{"formula": "p(2×2) asymmetric-dimer reconstruction of clean Si(100)", "case": "surface Si atom (bonded to 3 Si, and to O of the adsorbate; 0.3 Å below the adsorbate-free surface's top heavy atom) beside reacted CF3COOH (split into C2F3O2 (on Si) and H (on Si)), θ = 0.85 nm⁻²", "xc": "r²SCAN+rVV10", "remark": "other products may be lower", "shortest bond length Si-Si [Å]": 2.33, "longest bond length Si-Si [Å]": 2.50, "bond length Si-O (to the adsorbate) [Å]": 1.72}